Computed values

crystal & space group & system & theory & remark & result \\
\hline
PdSi & Pnma & C_i & r²SCAN & not checked against measurements; a lower pair with a displaced host atom isn't counted & formation energy relative to the most stable C site in the extreme Pd-rich limit, where a native defect has zero formation energy 0.18 eV \\
hafnium at the coincidence interface joining Ru(0001) to β-Si3N4(0001) & - & interfacial solute density of one atom per 1.58 nm², 25:3 surface cells in coincidence at 30°, Si3N4 side strained by 2.6% and 2.6% & r²SCAN & this method missed its lab check; an idealized interface, with no sites tried inside the Si3N4; the fracture surfaces are metastable; includes a transfer of charge that parted faces wouldn't have & Rice-Wang embrittlement energy per solute atom, signed negative for embrittlers and positive for cohesion enhancers, solute ending up on the Si3N4 fracture surface 0.35 eV; areal change in work of separation caused by the solute (negative if embrittling), solute on the Si3N4 fracture surface 0.04 J/m² \\